Simulation summary

NiWO4 (P2/c), no spin / r2SCAN meta-GGA / total energy minus that of the run with ferromagnetic starting moments 1335 meV per Ni atom